We ran PBEsol on ordered W0.5Mo0.5N [P3m1] (+0.75% uniaxial strain along [0001]) and found that its N(E) within ~0.2 eV of EF is 0.645 states/eV per atom, its strain energy Es is 0.930 meV/atom and its axial stress under uniaxial loading (tensile positive) is 3.516 GPa.
When CSi3 [P3m1] is calculated with PBE, the N(E) within ~0.2 eV of EF is 0.161 states/eV per atom.
We ran PET-OMat-S (machine-learned potential) on NbZr3Si4 [Pmmm] and found that its min. optical phonon freq. at Γ (imag. as negative) is -85.72 cm^-1.
We ran PBE on In2Al2O3S3 [R3] and found that its cell volume per atom is 15 Å3/atom.
We ran GFN1-xTB (tight binding) on SnGe9 [Imm2] (+2.25% uniaxial strain along [100]) and found that its cell volume per atom is 25 Å3/atom.
When KSrHfBiO6 [F-43m] (+2.25% biaxial strain in the (001) plane, other dimensions held) is calculated with PBEsol, the ⟨dNN⟩ is 2.255 angstrom, the distance from bismuth to the closest atom in its first coordination shell is 2.077 angstrom and the longest Bi–neighbour distance in the first coordination sphere is 2.126 angstrom.
When ordered AlP0.4As0.6 [Imm2] is calculated with PET-MAD-S 1.6 (machine-learned potential) (remark: without LO-TO splitting), the highest optical phonon frequency at Γ is 434 cm^-1.
We ran PBE+D3(BJ) on ReSSe [P-6m2] and found that its min. optical phonon freq. at Γ (imag. as negative) is 29.72 cm^-1.
When LaBO3 [Pnma] (at 3 GPa) is calculated with HSE06, the theoretical band-gap energy is 6.9 eV.
We ran r2SCAN on Ba2PdWO6 [Fm-3m] and found that its cell volume per atom is 14 Å3/atom.
We ran PBE on Sc2CaHfO6 [R3] and found that its calculated density is 5.276 g/cm3, its ⟨dNN⟩ is 2.088 angstrom, its unit-cell parameter a is 5.494 angstrom, its c-axis length is 14.61 angstrom and its average nearest-neighbor distance at the 6-coordinate Hf site is 2.109 angstrom.
When In2PSb [R-3m] is calculated with PET-OMat-S (machine-learned potential), the bulk modulus is 50 GPa.
When AuPd9In2 [Cmmm] (at 6 GPa) is calculated with LDA, the theoretical band-gap energy is 0.0 eV.
We ran PET-OMAD-S+D3(BJ) (machine-learned potential) on CdZn3SSe3 [R3m] and found that its enthalpy of formation is -0.6 eV per atom.
We ran PBEsol on KTlI2 [P-3m1] and found that its direction-averaged hole mass mh (harmonic mean) is 1.099 m_e, its G_VRH is 5.65 GPa, its Hill Young's modulus EH is 15.02 GPa, its c11 is 18.29 GPa and its c12 is 12.31 GPa.
When Rb2FBr [P4/mbm] (+1% uniaxial strain along [100]) is calculated with HSE06@PBE, the theoretical lowest direct band-gap energy E_dir is 4.637 eV.
When Ba2CrTeO6 [R-3m] is calculated with r2SCAN, the magnetic moment per atom is 0.0 μB per atom.
We ran PET-MAD-S 1.6+D3(BJ) (machine-learned potential) on ordered Sc0.75Ga0.25N [Cmmm] (remark: without LO-TO splitting) and found that its highest optical phonon frequency at Γ is 686 cm^-1.
When MgZn2-type ScFe2 (no spin) is calculated with PBEsol, the N(E) within ~0.4 eV of EF is 1.518 states/eV per atom and the relative energy vs. the run started from ferromagnetic order is 88.07 meV per Fe atom.
When ScAlO3 (scandium aluminate) [R3c] is calculated with PBE, the theoretical lowest direct band-gap energy E_dir is 4.756 eV.
When Ta2Cl [C2/m] is calculated with PBEsol, the cell volume per atom is 17 Å3/atom.
When AlGaV2Se8 [C2] (-0.75% biaxial strain in the (001) plane) is calculated with PBE (remark: doubtful: it includes the strain energy of another functional's geometry), the strain energy Es is 4.202 meV/atom.
We ran r2SCAN on Ni3Cu3Sn2 [Pm] (+2% uniaxial strain along [100], other dimensions held) and found that its N(E) within ~0.2 eV of EF is 0.487 states/eV per atom, its strain energy Es is 3.260 meV/atom and its axial stress under uniaxial loading (tensile positive) is 3.792 GPa.
We ran MACE-MPA-0 (machine-learned potential) on Ti3VO8 [C2/m] (+1.5% biaxial strain in the (100) plane) and found that its strain energy Es is 4.346 meV/atom and its average in-plane stress (tensile positive) is 4.376 GPa.